DFT results

rhombohedral RhAl₃S₆ (No. 148)
functional: HISS
calculated smallest direct gap: 2.784 eV
harmonic mean of the directional hole effective masses: 0.581 m_e

orthorhombic CuGaSiO₄ (No. 24), point defect Al_Si, 1 out of 4
functional: DFT (PBEsol)
calculated widest band gap in the vicinity of the Fermi level: 0.400 eV
calculated HOMO-LUMO energy gap ΔEHL: 0.000 eV

Li2TeS3 (P21/c), (001) surface, 7.7 Å film
functional: sX-LDA
ionization potential: 6.12 eV

scheelite-type LuVO4 (I41/a), Gd substituting for Lu, 1 in 4
functional: DFT (PBEsol)
a-axis length: 4.976 Å
cell length c: 11.03 Å
average bond length at the dopant site (8 nearest neighbors): 2.363 Å
ΔV/V (per-atom volumes): 1.721 %

BaSiP2O8 (C2/m), Mo substituting for Si, 1 in 4
functional: vdW-DF2
total spin moment per cell: 2 Bohr magnetons
maximum local spin moment: 1.522 Bohr magnetons

In8PAs7 (Pm), neutral P-on-As antisite (site 2 of 7), 32-atom cell, from the pure elements
functional: DFT (PBEsol)
defect formation enthalpy ΔHf: 0.02 eV

hexagonal SrPtZn (112̄0) surface (No. 194), film thickness 6.5 Å
functional: DFT (PBEsol)
remark: doubtful
average DOS within approximately ±0.2 eV of the Fermi level: 0.424 states/eV per atom

tetragonal UNi₂P₂ (No. 139), point defect Cu_Ni, 1 out of 10
functional: DFT (PBEsol)
near-EF spin polarization: 38.17 %

orthorhombic CaLaNiCu (010) surface (No. 38), film thickness 5.9 Å
functional: vdW-DF-cx
average DOS within approximately ±0.2 eV of the Fermi level: 0.870 states/eV per atom

monoclinic Sr₂SO₅ (No. 5)
functional: SevenNet-0 (machine-learned potential)
cell volume per atom: 15.4 A^3/atom

monoclinic In₃Al₂NP₄ (No. 8), point defect Alᵢ⁰, 30-atom cell, μi = μi(pure element)
functional: DFT (PBEsol)
defect formation enthalpy ΔHf: 0.61 eV

cubic PuB₁₂ (plutonium dodecaboride) (No. 225), (001) facet, film thickness 3.7 Å
functional: r2SCAN meta-GGA
calculated band-gap energy: 0.00 eV